Ni-Ag-Sn compound Ni₁₂AgSn₃ (space group P4/mmm, #123) by MACE-MPA-0 (machine-learned potential) -> formation energy -0.08 eV per atom
Mg-Rh-Cu compound Mg₄RhCu (space group I422, #97) by PET-MAD-S 1.6 (machine-learned potential) (remark: without LO-TO splitting) -> highest zone-center phonon 286 cm⁻¹
PtN₂ (platinum nitride) (space group Pa3̄, #205), point defect Ir_Pt, 1 in every 8 substituted by r²SCAN -> substitution energy 0.28 eV
InGa₄Al₂As₇ (indium gallium aluminum arsenide) (space group R3m, #160), neutral point defect Al_As (site 5 of 7), calculated in a cell of 42 atoms by HSE06 (remark: doubtful: the moment doesn't fit the electron count, so bands are partly filled on this k-mesh) -> theoretical widest gap near the Fermi level 0.231 eV, theoretical gap between filled and empty levels 0.000 eV, net spin moment of the cell 1 μB, largest spin moment on one atom 0.122 μB
Mg-Ga compound MgGa₂, slab model of the (0001) surface, approx. thickness 10 Å, Al instead of the outermost Ga by HSE06 (remark: doubtful) -> density of states within about 0.2 eV of the Fermi level 0.398 states/eV per atom
Cu₂Ge₃O₈ (space group C2/m, #12) by MACE-MPA-0 (machine-learned potential) (remark: not the ground state; without LO-TO splitting) -> highest zone-center phonon 646 cm⁻¹
chalcostibite CuSbS2 (space group Pnma), Pt substituting for Cu, 1 in 8 by r²SCAN -> lattice constant a 6.132 Å, lattice constant b 3.784 Å, lattice constant c 14.70 Å, mean distance from the doped site to its 4 nearest neighbours 2.483 Å, change in volume per atom 1.491 %
TaSn₃S₄Se₄ (space group Pm, #6), atomically thin sheet, 3L by LDA (remark: doubtful) -> density of states within about 0.2 eV of the Fermi level 0.231 states/eV per atom
Bi₂Sb₂STe₅ (space group P1̄, #2) by r²SCAN0 -> theoretical widest gap near the Fermi level 1.148 eV, theoretical gap between filled and empty levels 1.148 eV
Ca₂CdI₆ (calcium cadmium iodide) (space group P3̄1m, #162), neutral point defect Caᵢ, calculated in a cell of 27 atoms by rVV10 -> theoretical gap between filled and empty levels 0.000 eV
Mn-Ni-Ga compound MnNi₃Ga₂ (space group P3̄m1, #164), (101̄0) surface, 10.5 Å thick by PET-OMat-S (machine-learned potential) -> surface energy 1.67 J/m²
Ir-Co-Ni-Ga compound IrCo₂NiGa₄ (space group R3̄m, #166), (112̄0) surface, 10.3 Å thick by r²SCAN+rVV10 -> magnetic moment 0.31 μB per atom
Zn₄Sn₃SiP₈ (space group C2, #5) by PBEsol -> formation energy -0.20 eV per atom
Cu₂ZnSiSTe₃ (space group Cm, #8), point defect Se_Te (site 1 of 2), 1 in every 12 substituted by HSE06 -> theoretical widest gap near the Fermi level 1.124 eV, theoretical gap between filled and empty levels 1.124 eV
Cd₆SSe₂Te₃ (space group C222, #21), point defect N_Se, 1 in every 4 substituted by r²SCAN -> lattice constant a 6.145 Å, lattice constant b 18.51 Å, lattice constant c 6.276 Å, mean distance from the doped site to its 4 nearest neighbours 2.177 Å, change in volume per atom -4.958 %
PtNiPb₂O₆ (platinum nickel lead oxide) (space group R3, #146), neutral point defect V_O (site 2 of 2), 40-site supercell, all Δμ = 0 relative to the elemental phases by HSE06 (remark: not the ground state; doubtful: it includes the strain energy of another functional's geometry) -> formation energy 1.74 eV